Simulation summary

crystal & symmetry & functional & result \\
\hline
tetragonal Ba$_{2}$Ag$_{4}$Ga$_{3}$Ge & P$\bar{4}$m2 & r2SCAN meta-GGA & field gradient Vzz (Ba) -0.79 ×10²¹ V/m²; field gradient's asymmetry (Ba) 0.34; quadrupole coupling size (Ba) 4.50 MHz; highest NQR line (Ba) 2.29 MHz; field gradient Vzz (Ge) -9.72 ×10²¹ V/m²; field gradient's asymmetry (Ge) 0.00 \\
TaNb2Sn & P4/mmm & r2SCAN meta-GGA & colour CIELAB (L*) 78; colour CIELAB (a*) 1; colour CIELAB (b*) -1; colour CIELAB (C*) 1 \\
trigonal Ba$_{3}$Te$_{2}$S & P$\bar{3}$m1 & r2SCAN+rVV10 & theoretical band gap 1.87 eV \\
tetragonal VRuIr$_{6}$ & P4/mmm & r2SCAN meta-GGA & unscreened plasma energy of free electrons 6.43 eV; least unscreened plasma energy over polarisations 6.32 eV; plasmonic quality −ε1/ε2 at 633 nm 0.24; sunlight absorbed by an opaque piece 26 %; daylight through a 10 nm film 8 %; width of hyperbolic range 0.00 eV \\
hexagonal HfRuGa & P$\bar{6}$2m & r2SCAN meta-GGA & interband ε2 (0.5 eV) 67; interband ε2 (0.75 eV) 31; interband ε2 (1 eV) 31; interband ε2 (1.25 eV) 27; interband ε2 (1.5 eV) 22; interband ε2 (2 eV) 12 \\
KRhH₂Cl₈ & #2 & HSE06 hybrid DFT & theoretical band gap 0.75 eV \\
La2O2S & P63/mmc & r2SCAN meta-GGA & electrons per atom (filled shells, La 5d) 1.3; band centre from the valence band top (filled shells, La 5d) -2.32 eV; electrons per atom (filled shells, La 4f) 0.2; band centre from the valence band top (filled shells, La 4f) -1.51 eV; electrons per atom (filled shells, O 2p) 4.7; band centre from the valence band top (filled shells, O 2p) -2.16 eV \\
rhombohedral CaLaPt$_{10}$Sb$_{2}$ & R$\bar{3}$ & r2SCAN meta-GGA & density 15.1 g/cm³ \\